Computed values

At the EV93 level, the (110) surface of HfZrRuCo (F-43m) (4.5 Å film) shows a work function φ of 3.41 eV.